compound; system; functional; remark; segregation energy from its most stable site in bulk Cu (negative if bound) (most stable site) [eV]
F in fcc Cu (at the Σ3 (112)[1-10] STGB); number of solute atoms per unit GB area = 1.6 nm⁻²; DFT-PBEsol; the same calculation in r2SCAN missed its lab check; -0.41